Task: estimate the r²SCAN result for orthorhombic MgZn3S2Se2 [Cmm2].
Answer: formation energy per atom -1.07 eV atom⁻¹